Computed values

Calculations on CH2C(O)CHC(CH2)O* dissociation to CH2C(O)CHC(CH)O* + H* on O/Ru(0001) with 3.9 O atoms/nm² (in-plane cell area 1.02 nm²) with rev-vdW-DF2 (remark: the layer rearranges into a higher form than its reference, and a lower one may exist) yield a C-H distance in the transition state (breaking bond) of 1.69 Å, a magnitude of the transition state's imaginary frequency (rigid slab) of 635 cm-1, a net Bader charge on the adsorbate in the transition state of -1.11 e and a zero-point correction to the forward barrier of -0.17 eV.
With rev-vdW-DF2, we obtain for *CH2NC + *O → *CHNC + *OH on Mo(111) a C-H distance in the transition state (breaking bond) of 1.44 Å, a H-O distance in the transition state (forming bond) of 1.29 Å, a magnitude of the transition state's imaginary frequency (rigid slab) of 1432 cm-1, a net Bader charge on the adsorbate in the transition state of -2.26 e and a zero-point correction to the forward barrier of -0.13 eV.